DFT results

SnYb (P4/mmm) by r²SCAN → wavelength of the reflectance dip 410 nm, dip reflectance 49 %
Zn6Ir (Fm-3m) by r²SCAN → wavelength of the reflectance dip 510 nm, dip reflectance 35 %
Al2Cu4Ca (I4/mmm) by r²SCAN → wavelength of the reflectance dip 530 nm, dip reflectance 49 %
Ba2PtZn2 (C2/m) by r²SCAN → wavelength of the reflectance dip 400 nm, dip reflectance 36 %